Calculated properties

compound & space group & case & theory & remark & result \\
\hline
LaMg2Ag4 & I4/mmm & on the lattice of SrMg2Ag4 & HSE12s & doubtful & DOS within ~0.2 eV of E$_{F}$ 0.507 states/eV per atom \\
VNbZr$_{2}$N$_{4}$ & P3m1, #156 & - & MACE-MPA-0 (machine-learned potential) & - & E$_{form}$ -1.3 eV atom⁻¹ \\
BiLa$_{3}$Sc$_{4}$O$_{12}$ & P1, #1 & biaxial ε$_{∥}$ = +1%, (001) plane & r2SCAN+D3(BJ)-ATM & - & direction-averaged optical dielectric constant 4.830; directionally averaged long-wavelength refractive index 2.198 \\
AlGa$_{2}$CuLa & I$\bar{4}$m2, #119 & - & DFT-PBEsol & - & DOS within ~0.2 eV of E$_{F}$ 0.262 states/eV per atom; Voigt–Reuss–Hill shear modulus 51.85 GPa; VRH Young's modulus 130.6 GPa; stiffness matrix element C11 151.4 GPa; stiffness matrix element C12 47.96 GPa; stiffness matrix element C13 67.82 GPa \\
Ti$_{5}$Te & Cmmm, #65 & - & DFT-PBEsol & - & K$_{0}$ 119 GPa \\
PdNi$_{2}$Sc$_{9}$ & Immm, #71 & - & DFT-r2SCAN & - & DOS within ~0.4 eV of E$_{F}$ 0.972 states/eV per atom; highest Γ-point phonon frequency of the simulation cell 251.5 1/cm; mixing energy relative to Sc$_{3}$Ni and Sc$_{3}$Pd in the Immm structure 4.395 meV/atom \\
Zn$_{2}$Ba$_{2}$OSe$_{2}$F$_{2}$ & I4/mmm, #139 & - & DFT-PBEsol & without LO-TO splitting & highest Γ-point phonon frequency 342 1/cm \\
Bi$_{4}$Se$_{4}$I$_{3}$Br & Cm, #8 & - & HSE06+D3(BJ) & - & theoretical band gap E$_{g}$ 1.8 eV \\
ordered Sn$_{0.25}$Ge$_{0.75}$O & R3, #146 & - & SCAN0 & doubtful: it includes the strain energy of another functional's geometry & mixing energy relative to SnO and GeO in the P213 structure -8.870 meV/atom \\
BaAl2O4 & P6322 & +3% uniaxial strain along [0001] & rigid-ion Morse (force field) & - & E$_{strained}$ − E$_{unstrained}$ 6.867 meV/atom; stress along the uniaxial loading direction (positive for tension) 4.987 GPa \\
SrBe2PAs & I4mm & - & DFT-PBEsol & - & CBM effective mass 0.60 m₀ \\
Hf$_{2}$MgC & R3m, #160 & - & MS-B86bl & - & DOS within ~0.2 eV of E$_{F}$ 0.581 states/eV per atom; average band velocity magnitude at E$_{F}$ 3.427 10⁵ m/s; total energy with respect to the P63/mmc structure 6.41 meV/atom \\
Al$_{2}$GaIn$_{3}$N$_{6}$ & P3m1, #156 & biaxial ε$_{∥}$ = -1.2%, (0001) plane & DFT-HSE06 & - & average volume per atom 13 A^3/atom \\
IrLaSiN & P4/nmm, #129 & - & DFT (LDA) & - & theoretical band gap E$_{g}$ 0.0 eV \\
Al$_{3}$YC$_{3}$ & P6$_{3}$/mmc, #194 & constrained to the ScAl$_{3}$C$_{3}$ lattice & DFT-r2SCAN & - & mean distance to the closest neighbouring atom 2.045 Å; mean bond length between the Y site and its 6 nearest neighbours 2.489 Å \\
Bi$_{2}$HfBa & R$\bar{3}$m, #166 & biaxial ε$_{∥}$ = +2%, (0001) plane & DFT-r2SCAN & - & DOS within ~0.2 eV of E$_{F}$ 0.176 states/eV per atom; average band velocity magnitude at E$_{F}$ 5.185 10⁵ m/s; E$_{strained}$ − E$_{unstrained}$ 5.836 meV/atom; mean in-plane normal stress in the tension-positive convention 1.371 GPa \\